Relaxed structures from a DFT study of Ni(CH3CH(CH2)CH3)Cl adsorbed on Al-terminated Ni2Al3(10-11)

They can include metastable forms and reference structures, such as a clean host or a free molecule. Learned potentials proposed many of the starting structures, and made any amorphous part.

A slab (Al60C4ClH9Ni31), relaxed in rev-vdW-DF2 with the first 50 atoms held:
105
Lattice="11.7163 0 0 -5.5533 10.3166 0 0 0 27.5" pbc="T T F"
Al 5.361 1.13 6
Al 1.908 3.193 6
Al -1.546 5.256 6
Al 6.716 7.32 6
Al 3.262 9.383 6
Al 2.685 0.572 6.108
Al 8.154 1.882 6.054
Al -0.769 2.635 6.108
Al 4.7 3.946 6.054
Al 7.493 4.698 6.108
Al 1.246 6.009 6.054
Al 4.039 6.762 6.108
Al -2.208 8.072 6.054
Al 0.585 8.825 6.108
Al 6.055 10.136 6.054
Ni 9.837 0.777 7.418
Ni 6.383 2.841 7.418
Ni 2.929 4.904 7.418
Ni -0.524 6.967 7.418
Ni -3.978 9.031 7.418
Ni 7.162 0.221 7.528
Ni 3.708 2.284 7.528
Ni 0.254 4.348 7.528
Ni -3.2 6.411 7.528
Ni 5.063 8.474 7.528
Al 2.598 0.427 8.839
Al -0.856 2.49 8.839
Al 7.407 4.553 8.839
Al 3.953 6.617 8.839
Al 0.499 8.68 8.839
Al 5.391 1.179 8.892
Al 8.184 1.932 8.946
Al 1.937 3.243 8.892
Al 4.73 3.995 8.946
Al -1.517 5.306 8.892
Al 1.276 6.059 8.946
Al 6.746 7.369 8.892
Al -2.178 8.122 8.946
Al 3.292 9.433 8.892
Al 6.085 10.185 8.946
Ni 7.074 0.074 10.257
Ni 3.62 2.138 10.257
Ni 0.166 4.201 10.257
Ni -3.287 6.264 10.257
Ni 4.975 8.328 10.257
Ni 0.945 1.582 10.366
Ni 9.207 3.645 10.366
Ni 5.753 5.708 10.366
Ni 2.299 7.771 10.366
Ni -1.155 9.835 10.366
Al 8.106 1.807 11.64
Al 4.645 3.861 11.639
Al 1.202 5.922 11.63
Al -2.251 7.994 11.64
Al 2.613 0.446 11.704
Al -0.845 2.511 11.704
Al 7.411 4.571 11.706
Al 6.801 7.412 11.738
Al 0.513 8.696 11.709
Al 3.301 9.5 11.746
Al 5.994 10.037 11.696
Al 5.415 1.217 11.776
Al 1.958 3.279 11.765
Al -1.494 5.343 11.778
Al 3.993 6.685 11.78
Ni 0.843 1.407 13.215
Ni 9.082 3.475 13.199
Ni 5.614 5.513 13.195
Ni 2.187 7.561 13.185
Ni -1.244 9.64 13.201
Ni 9.928 0.873 13.256
Ni 6.457 2.905 13.273
Ni 2.976 4.969 13.256
Ni -0.506 7.063 13.271
Ni -3.94 9.154 13.251
Al 8.027 1.541 14.405
Al 4.556 3.65 14.419
Al 7.504 4.833 14.434
Al 1.049 5.72 14.381
Al 6.52 7.419 14.372
Al -2.455 7.796 14.403
Al 0.697 8.893 14.446
Al 3.435 9.264 14.385
Al 2.758 0.629 14.457
Al 5.388 1.088 14.483
Al -0.743 2.732 14.453
Al 1.908 3.172 14.468
Al -1.599 5.261 14.488
Al 3.931 6.615 14.734
Al 6.023 10.079 14.709
Ni 4.971 8.316 15.92
H 4.715 4.54 16.512
C 3.855 6.527 16.822
H 2.759 6.522 16.971
Cl 6.09 10.051 17.041
H 6.523 6.083 17.323
C 4.506 5.247 17.371
H 4.18 7.385 17.476
H 2.626 4.233 17.814
C 5.864 5.527 18.01
C 3.576 4.482 18.312
H 6.374 4.595 18.297
H 4.037 3.541 18.653
H 5.736 6.143 18.916
H 3.344 5.094 19.199

A slab (Al60C4ClH9Ni31), relaxed in rev-vdW-DF2 with the first 50 atoms held:
105
Lattice="11.7163 0 0 -5.5533 10.3166 0 0 0 27.5" pbc="T T F"
Al 5.361 1.13 6
Al 1.908 3.193 6
Al -1.546 5.256 6
Al 6.716 7.32 6
Al 3.262 9.383 6
Al 2.685 0.572 6.108
Al 8.154 1.882 6.054
Al -0.769 2.635 6.108
Al 4.7 3.946 6.054
Al 7.493 4.698 6.108
Al 1.246 6.009 6.054
Al 4.039 6.762 6.108
Al -2.208 8.072 6.054
Al 0.585 8.825 6.108
Al 6.055 10.136 6.054
Ni 9.837 0.777 7.418
Ni 6.383 2.841 7.418
Ni 2.929 4.904 7.418
Ni -0.524 6.967 7.418
Ni -3.978 9.031 7.418
Ni 7.162 0.221 7.528
Ni 3.708 2.284 7.528
Ni 0.254 4.348 7.528
Ni -3.2 6.411 7.528
Ni 5.063 8.474 7.528
Al 2.598 0.427 8.839
Al -0.856 2.49 8.839
Al 7.407 4.553 8.839
Al 3.953 6.617 8.839
Al 0.499 8.68 8.839
Al 5.391 1.179 8.892
Al 8.184 1.932 8.946
Al 1.937 3.243 8.892
Al 4.73 3.995 8.946
Al -1.517 5.306 8.892
Al 1.276 6.059 8.946
Al 6.746 7.369 8.892
Al -2.178 8.122 8.946
Al 3.292 9.433 8.892
Al 6.085 10.185 8.946
Ni 7.074 0.074 10.257
Ni 3.62 2.138 10.257
Ni 0.166 4.201 10.257
Ni -3.287 6.264 10.257
Ni 4.975 8.328 10.257
Ni 0.945 1.582 10.366
Ni 9.207 3.645 10.366
Ni 5.753 5.708 10.366
Ni 2.299 7.771 10.366
Ni -1.155 9.835 10.366
Al 8.107 1.807 11.639
Al 4.645 3.862 11.637
Al 1.198 5.92 11.637
Al -2.253 7.995 11.641
Al 2.61 0.445 11.7
Al -0.848 2.506 11.697
Al 7.413 4.574 11.709
Al 6.799 7.408 11.746
Al 0.513 8.694 11.707
Al 3.305 9.502 11.736
Al 5.995 10.031 11.708
Al 5.414 1.218 11.777
Al 1.958 3.276 11.766
Al -1.495 5.346 11.776
Al 3.989 6.677 11.765
Ni 0.837 1.409 13.219
Ni 9.078 3.481 13.201
Ni 5.613 5.513 13.2
Ni 2.195 7.557 13.194
Ni -3.937 9.154 13.245
Ni -1.237 9.645 13.197
Ni 9.933 0.87 13.251
Ni 6.457 2.909 13.272
Ni 2.968 4.972 13.259
Ni -0.5 7.068 13.273
Al 2.763 0.641 14.438
Al 8.031 1.541 14.395
Al -0.748 2.74 14.442
Al 4.547 3.642 14.404
Al 7.501 4.835 14.447
Al 1.049 5.73 14.408
Al 6.529 7.429 14.386
Al -2.446 7.81 14.404
Al 0.705 8.899 14.443
Al 3.45 9.271 14.368
Al 5.395 1.088 14.486
Al 1.899 3.178 14.47
Al -1.601 5.271 14.482
Al 3.953 6.626 14.688
Al 6.047 10.1 14.774
Ni 4.987 8.362 15.921
H -0.888 1.875 16.576
C 6.099 10.189 16.854
Cl 3.847 6.641 17.022
H -4.527 10.195 17.036
H 8.963 0.321 17.229
C 10.981 1.135 17.418
H 5.76 9.315 17.481
C 9.589 0.844 17.972
H 1.125 2.114 18.002
H 9.072 1.769 18.27
C 0.147 1.855 18.438
H -0.325 2.786 18.79
H 9.662 0.191 18.857
H 0.326 1.208 19.311

A slab (Al60C4ClH9Ni31), relaxed in rev-vdW-DF2 with the first 50 atoms held:
105
Lattice="11.7163 0 0 -5.5533 10.3166 0 0 0 27.5" pbc="T T F"
Al 5.361 1.13 6
Al 1.908 3.193 6
Al -1.546 5.256 6
Al 6.716 7.32 6
Al 3.262 9.383 6
Al 2.685 0.572 6.108
Al 8.154 1.882 6.054
Al -0.769 2.635 6.108
Al 4.7 3.946 6.054
Al 7.493 4.698 6.108
Al 1.246 6.009 6.054
Al 4.039 6.762 6.108
Al -2.208 8.072 6.054
Al 0.585 8.825 6.108
Al 6.055 10.136 6.054
Ni 9.837 0.777 7.418
Ni 6.383 2.841 7.418
Ni 2.929 4.904 7.418
Ni -0.524 6.967 7.418
Ni -3.978 9.031 7.418
Ni 7.162 0.221 7.528
Ni 3.708 2.284 7.528
Ni 0.254 4.348 7.528
Ni -3.2 6.411 7.528
Ni 5.063 8.474 7.528
Al 2.598 0.427 8.839
Al -0.856 2.49 8.839
Al 7.407 4.553 8.839
Al 3.953 6.617 8.839
Al 0.499 8.68 8.839
Al 5.391 1.179 8.892
Al 8.184 1.932 8.946
Al 1.937 3.243 8.892
Al 4.73 3.995 8.946
Al -1.517 5.306 8.892
Al 1.276 6.059 8.946
Al 6.746 7.369 8.892
Al -2.178 8.122 8.946
Al 3.292 9.433 8.892
Al 6.085 10.185 8.946
Ni 7.074 0.074 10.257
Ni 3.62 2.138 10.257
Ni 0.166 4.201 10.257
Ni -3.287 6.264 10.257
Ni 4.975 8.328 10.257
Ni 0.945 1.582 10.366
Ni 9.207 3.645 10.366
Ni 5.753 5.708 10.366
Ni 2.299 7.771 10.366
Ni -1.155 9.835 10.366
Al 8.106 1.794 11.637
Al 4.655 3.868 11.641
Al -2.255 7.997 11.64
Al 6 10.052 11.637
Al 2.604 0.447 11.709
Al 1.99 3.282 11.746
Al 7.421 4.568 11.707
Al -1.504 5.375 11.736
Al 1.186 5.905 11.709
Al 3.965 6.635 11.7
Al 0.506 8.696 11.697
Al 5.413 1.22 11.775
Al -0.819 2.55 11.765
Al 6.769 7.408 11.776
Al 3.313 9.466 11.766
Ni 0.805 1.387 13.201
Ni 9.102 3.43 13.195
Ni 2.971 5.028 13.246
Ni 5.671 5.518 13.197
Ni 2.191 7.599 13.219
Ni -1.284 9.671 13.201
Ni 9.876 0.845 13.259
Ni 6.408 2.941 13.272
Ni -0.429 7.06 13.251
Ni -3.905 9.099 13.272
Al 2.692 0.709 14.447
Al 7.956 1.603 14.408
Al 1.72 3.302 14.386
Al 4.461 3.683 14.404
Al 7.612 4.772 14.444
Al -1.358 5.144 14.368
Al 4.117 6.831 14.438
Al -2.331 7.731 14.396
Al 0.606 8.929 14.443
Al 5.901 9.832 14.404
Al 5.306 1.145 14.482
Al 6.75 7.278 14.485
Al 3.253 9.367 14.47
Al -0.856 2.5 14.688
Al 1.238 5.974 14.775
Ni 0.177 4.235 15.921
H 0.463 8.063 16.578
C 1.291 6.062 16.856
Cl -0.96 2.514 17.023
H 2.381 6.067 17.037
H -1.396 6.508 17.249
C 0.622 7.327 17.421
H 0.952 5.189 17.483
C -0.765 7.033 17.986
H 2.483 8.311 17.99
H -1.282 7.957 18.288
C 1.509 8.05 18.433
H 1.036 8.98 18.786
H -0.684 6.38 18.87
H 1.696 7.406 19.306

A slab (Al60C4ClH9Ni31), relaxed in rev-vdW-DF2 with the first 50 atoms held:
105
Lattice="11.7163 0 0 -5.5533 10.3166 0 0 0 27.5" pbc="T T F"
Al 5.361 1.13 6
Al 1.908 3.193 6
Al -1.546 5.256 6
Al 6.716 7.32 6
Al 3.262 9.383 6
Al 2.685 0.572 6.108
Al 8.154 1.882 6.054
Al -0.769 2.635 6.108
Al 4.7 3.946 6.054
Al 7.493 4.698 6.108
Al 1.246 6.009 6.054
Al 4.039 6.762 6.108
Al -2.208 8.072 6.054
Al 0.585 8.825 6.108
Al 6.055 10.136 6.054
Ni 9.837 0.777 7.418
Ni 6.383 2.841 7.418
Ni 2.929 4.904 7.418
Ni -0.524 6.967 7.418
Ni -3.978 9.031 7.418
Ni 7.162 0.221 7.528
Ni 3.708 2.284 7.528
Ni 0.254 4.348 7.528
Ni -3.2 6.411 7.528
Ni 5.063 8.474 7.528
Al 2.598 0.427 8.839
Al -0.856 2.49 8.839
Al 7.407 4.553 8.839
Al 3.953 6.617 8.839
Al 0.499 8.68 8.839
Al 5.391 1.179 8.892
Al 8.184 1.932 8.946
Al 1.937 3.243 8.892
Al 4.73 3.995 8.946
Al -1.517 5.306 8.892
Al 1.276 6.059 8.946
Al 6.746 7.369 8.892
Al -2.178 8.122 8.946
Al 3.292 9.433 8.892
Al 6.085 10.185 8.946
Ni 7.074 0.074 10.257
Ni 3.62 2.138 10.257
Ni 0.166 4.201 10.257
Ni -3.287 6.264 10.257
Ni 4.975 8.328 10.257
Ni 0.945 1.582 10.366
Ni 9.207 3.645 10.366
Ni 5.753 5.708 10.366
Ni 2.299 7.771 10.366
Ni -1.155 9.835 10.366
Al 8.111 1.797 11.634
Al 4.659 3.867 11.639
Al -2.259 7.998 11.641
Al 5.998 10.058 11.631
Al 2.602 0.447 11.709
Al 1.995 3.285 11.736
Al 7.425 4.568 11.713
Al -1.506 5.376 11.736
Al 1.188 5.909 11.693
Al 3.968 6.636 11.701
Al 0.507 8.702 11.702
Al 5.414 1.216 11.777
Al -0.812 2.566 11.794
Al 6.767 7.407 11.778
Al 3.313 9.472 11.763
Ni 0.802 1.383 13.203
Ni 9.1 3.423 13.208
Ni 2.971 5.03 13.247
Ni 5.666 5.513 13.199
Ni 2.194 7.6 13.205
Ni -1.284 9.666 13.197
Ni 9.879 0.849 13.267
Ni 6.398 2.936 13.271
Ni -0.434 7.06 13.252
Ni -3.904 9.094 13.275
Al 2.692 0.707 14.44
Al 7.946 1.592 14.39
Al 1.695 3.305 14.366
Al 4.448 3.671 14.403
Al -1.367 5.127 14.363
Al 4.116 6.831 14.447
Al -2.33 7.731 14.406
Al 0.604 8.92 14.449
Al 5.89 9.813 14.385
Al 5.302 1.136 14.486
Al 7.603 4.758 14.451
Al 6.751 7.268 14.485
Al 3.244 9.364 14.461
Al 1.223 5.962 14.703
Al -0.862 2.442 14.809
Ni 0.141 4.215 15.911
H 0.105 0.025 16.742
H 9.55 2.468 16.897
C -1.071 2.648 16.925
Cl 1.288 5.974 17.026
H 1.656 1.972 17.316
H -1.051 3.698 17.343
H 4.604 10.275 17.404
C 11.193 0.257 17.629
C -0.408 1.738 17.978
C 1.052 2.12 18.228
H 6.014 9.934 18.443
H 1.151 3.175 18.524
H -0.954 1.883 18.933
H 1.491 1.5 19.025

A slab (Al60C4ClH9Ni31), relaxed in rev-vdW-DF2 with the first 50 atoms held:
105
Lattice="11.7163 0 0 -5.5533 10.3166 0 0 0 27.5" pbc="T T F"
Al 5.361 1.13 6
Al 1.908 3.193 6
Al -1.546 5.256 6
Al 6.716 7.32 6
Al 3.262 9.383 6
Al 2.685 0.572 6.108
Al 8.154 1.882 6.054
Al -0.769 2.635 6.108
Al 4.7 3.946 6.054
Al 7.493 4.698 6.108
Al 1.246 6.009 6.054
Al 4.039 6.762 6.108
Al -2.208 8.072 6.054
Al 0.585 8.825 6.108
Al 6.055 10.136 6.054
Ni 9.837 0.777 7.418
Ni 6.383 2.841 7.418
Ni 2.929 4.904 7.418
Ni -0.524 6.967 7.418
Ni -3.978 9.031 7.418
Ni 7.162 0.221 7.528
Ni 3.708 2.284 7.528
Ni 0.254 4.348 7.528
Ni -3.2 6.411 7.528
Ni 5.063 8.474 7.528
Al 2.598 0.427 8.839
Al -0.856 2.49 8.839
Al 7.407 4.553 8.839
Al 3.953 6.617 8.839
Al 0.499 8.68 8.839
Al 5.391 1.179 8.892
Al 8.184 1.932 8.946
Al 1.937 3.243 8.892
Al 4.73 3.995 8.946
Al -1.517 5.306 8.892
Al 1.276 6.059 8.946
Al 6.746 7.369 8.892
Al -2.178 8.122 8.946
Al 3.292 9.433 8.892
Al 6.085 10.185 8.946
Ni 7.074 0.074 10.257
Ni 3.62 2.138 10.257
Ni 0.166 4.201 10.257
Ni -3.287 6.264 10.257
Ni 4.975 8.328 10.257
Ni 0.945 1.582 10.366
Ni 9.207 3.645 10.366
Ni 5.753 5.708 10.366
Ni 2.299 7.771 10.366
Ni -1.155 9.835 10.366
Al 8.101 1.798 11.635
Al 4.651 3.858 11.635
Al 1.201 5.933 11.644
Al 6.009 10.06 11.64
Al 2.603 0.437 11.693
Al -0.849 2.512 11.709
Al -1.462 5.351 11.74
Al 3.967 6.63 11.705
Al 6.757 7.437 11.742
Al -2.271 7.967 11.717
Al 0.511 8.697 11.704
Al 5.412 1.214 11.758
Al 1.96 3.281 11.778
Al 7.442 4.615 11.761
Al 3.315 9.471 11.777
Ni 0.814 1.417 13.201
Ni 6.425 2.906 13.247
Ni 9.068 3.455 13.197
Ni 5.647 5.491 13.193
Ni 2.221 7.583 13.197
Ni -1.26 9.656 13.225
Ni 9.915 0.845 13.272
Ni 2.952 5.006 13.273
Ni -0.494 7.102 13.265
Ni -3.878 9.122 13.263
Al 2.716 0.689 14.42
Al 8.008 1.584 14.403
Al -0.764 2.774 14.448
Al 4.499 3.657 14.399
Al -1.739 5.377 14.37
Al 1.008 5.754 14.406
Al 4.168 6.84 14.44
Al 6.927 7.192 14.372
Al 0.669 8.892 14.445
Al 5.931 9.786 14.394
Al 5.366 1.114 14.454
Al 1.848 3.213 14.485
Al 3.295 9.344 14.487
Al 7.398 4.553 14.681
Al -2.223 8.088 14.867
Ni -3.259 6.259 15.928
H 2.991 0.376 16.934
C -2.006 7.873 16.949
Cl 7.324 4.502 17.008
H -0.899 7.915 16.998
H -4.57 9.12 17.103
H -2.17 6.816 17.338
H 4.495 0.009 17.809
C -2.155 10.245 17.863
C -4.147 8.722 18.041
C -2.62 8.801 18.018
H 7.217 7.682 18.146
H 3.045 0.556 18.696
H -4.563 9.308 18.875
H -2.259 8.452 19.006
